| Compound | Space group | Method | Average volume per atom [Å^3/atom] |
|---|---|---|---|
| tetragonal K6Au4BrCl | I4/mmm, no. 139 | r2SCAN | 30.0 |